Simulation summary

r²SCAN+rVV10 shifted to the HSE06 gap run on KCaGeBr5 in C2/c finished: refractive index at 589 nm (at 19° from c) = 1.92, refractive index at 589 nm (along b) = 1.92, refractive index at 589 nm (at 43° from a) = 2.03
r²SCAN shifted to the HSE06 gap run on La₂O₂Te in P6₃/mmc, No. 194 finished: refractive index at 589 nm (across c) = 2.55, refractive index at 589 nm (along c) = 2.64
r²SCAN shifted to the HSE06 gap run on Ca2NpS4 in Pbam finished: refractive index at 589 nm (along a) = 2.34, refractive index at 589 nm (along b) = 2.41, refractive index at 589 nm (along c) = 2.45
r²SCAN+U shifted to the HSE06 gap run on Mn₃CrO₈ (manganese chromium oxide) in P6₃mc, No. 186 finished: refractive index at 589 nm (across c) = 3.54, refractive index at 589 nm (along c) = 3.11